HSEsol run on ilmenite CdSnO3 in R-3 finished: theoretical smallest direct gap = 2.695 eV; vs lab value: band gap = 3.07 eV (ilmenite)